When the strontium copper arsenide SrCuAs (space group P-6m2) is calculated with MS-B86bl, the volume is 23 Å³ per atom. When a (001)-oriented surface of tantalum copper germanide TaCuGe (space group Pnma) (14.7 Å film) is calculated with DFT (PBEsol), the electron work function is 4.3 eV. We ran DFT (r2SCAN) on Mo on the Hf site (Mo_Hf) in hafnium nitride Hf3N (space group P6322) (1 in 18) and found that its a is 5.541 Å, its unit cell dimension c is 5.154 Å, its mean dopant-site bond length (CN = 2) is 2.161 Å and its ΔV_atom/V_atom is -1.674 %. When intermetallic LaSnBi2 (space group C2/m) is calculated with PET-OMat-S (machine-learned potential), the volume is 30 Å³ per atom. We ran hybrid DFT (HSE06) on intermetallic La3Pt2In3 (space group P-62m) and found that its DOS near E_F (about ±0.4 eV) is 0.524 states/eV per atom. When the niobium molybdenum sulfide NbMoS4 (space group Cm) is calculated with r²SCAN+D3(BJ), the mean interlayer d-spacing is 5.996 Å. When Se on the Te site (Se_Te) in cesium rubidium telluride CsRbTe (space group P4/nmm) (1 in 8) is calculated with hybrid DFT (HSE06), the calculated width of the largest electronic gap close to E_F is 2.592 eV and the calculated HOMO-LUMO gap is 2.592 eV. When Hf on the Zr site (Hf_Zr) in intermetallic ZrGaAl2 (space group P4/mmm) (1 in 8) is calculated with rSCAN (remark: doubtful: it includes the strain energy of another functional's geometry), the ΔE_sub is 0.4 eV. When the (010) surface of MgPd6Ag5 (space group Cmmm) (6.0 Å film) is calculated with MS0 (remark: doubtful: it includes the strain energy of another functional's geometry), the surface energy γ is 1.3 J m-2. When In substituting for Cr in Ba2ZrCrO6 (space group Fm-3m) (1 in 4) is calculated with HLE17, the DOS near E_F (about ±0.4 eV) is 0.430 states/eV per atom, the spin polarization near the Fermi level is 65.14 %, the total spin moment per cell is 5.002 Bohr magnetons and the largest on-site spin moment is 2.145 Bohr magnetons. When a (100)-oriented surface of calcium ruthenium cobalt silicide CaRuCoSi2 (space group I-4m2) (8.0 Å film) is calculated with HSEsol, the electron work function is 4.2 eV. When a 2D sheet of BaSe2O5 (barium diselenite) (space group C2/c) (2 layers) is calculated with HSE06+D3, the mean distance to the closest neighbouring atom is 1.827 Å, the vertical distance between the top and bottom atoms is 9.345 Å and the mean interlayer d-spacing is 5.947 Å. When the rubidium barium tantalum oxide RbBa2TaO5 (space group Immm) is calculated with r²SCAN-L (remark: doubtful), the electron band mass is 1.37 m0. When Sc2BiSbO8(010) (space group Cmmm) (10.4 Å film) is calculated with hybrid DFT (HSE06), the calculated VBM–CBM gap is 2.1 eV. We ran hybrid DFT (HSE06) on the cobalt aluminum silicide Co3Al3Si4 (space group Im-3m) and found that its DOS near E_F (about ±0.4 eV) is 0.223 states/eV per atom. When intermetallic Ta3NbV (space group C2/m) is calculated with hybrid DFT (HSE06), the E_f is 0.0 eV per atom. When Zn on the Ga site (Zn_Ga) (site 1 of 3) in intermetallic Ca2Pt3InGa4 (space group C222) (1 in 12) is calculated with DFT (PBEsol), the ΔE_sub is 0.4 eV. We ran OFR2 on intermetallic Cu2Al3 (space group Fmmm) and found that its DOS near E_F (about ±0.4 eV) is 0.338 states/eV per atom. When a (101)-oriented surface of tantalum boride Ta3B2 (space group P4/mbm) (7.2 Å film) is calculated with HSE12s, the electron work function is 3.8 eV. We ran DFT (PBEsol) on Te on the Se site (Te_Se) in Sc5Se4S (space group I4/m) (1 in 12) and found that its ΔE_sub is 1.2 eV. We ran DFT (r2SCAN) on intermetallic TiNb (space group I4/mmm) and found that its DOS near E_F (about ±0.2 eV) is 1.687 states/eV per atom. When intermetallic Pd3In(311) (space group Pm-3m) (3.6 Å film) is calculated with HISS (remark: doubtful: it includes the strain energy of another functional's geometry), the surface energy γ is 1.5 J m-2. When a 2D sheet of Al2Se3 (aluminum selenide) (space group P3m1) (3 layers) is calculated with r²SCAN+rVV10, the energy of cleavage is 0.5 J m-2. When neutral N in an interstitial position (N_i) in hafnium cobalt nickel silicide HfCo2NiSi5 (space group P3m1) (36-atom cell) is calculated with r²SCAN+rVV10, the DOS near E_F (about ±0.4 eV) is 0.363 states/eV per atom. When Ti2N2S(010) (space group Cmc21) (5.9 Å film) is calculated with PET-MAD-S 1.6 (machine-learned potential), the surface energy γ is 1.3 J m-2. We ran optB88-vdW on the strontium zinc fluoride SrZn2F6 (space group P-31m) and found that its electron band mass is 0.52 m0. We ran SOGGA on intermetallic BaCuGa2 (space group Cmcm) and found that its DOS near E_F (about ±0.2 eV) is 0.487 states/eV per atom. We ran r²SCAN+D3(BJ)-ATM on Sc substituting for Ga in GaS (space group R-3m) (1 in 14) and found that its ΔE_sub is -1.3 eV. We ran r²SCAN+rVV10 on the (10-10) surface of CoAuCuSn3 (space group P-3m1) (3.5 Å film) and found that its electron work function is 4.6 eV. We ran DFT (PBEsol) on a (010)-oriented surface of magnesium hafnium nitride MgHf5N6 (space group C2/m) (9.5 Å film) and found that its electron work function is 3.2 eV. When cubic Laves phase YbFe2 (space group Fd-3m) is calculated with DFT (r2SCAN), the spin polarization near the Fermi level is -82.66 % and the largest on-site spin moment is 2.619 Bohr magnetons. When the (001) surface of La2GaTe (space group Cmcm) (8.7 Å film) is calculated with SevenNet-l3i5 (machine-learned potential), the surface energy γ is 0.5 J m-2.